Ba<sub>2</sub>AsPBr<sub>2</sub> (space group #1), superlattice period 1 + 1 | PBEsol | mean nearest-neighbour (NN) distance of phosphorus for a coordination number of 2 2.720 Å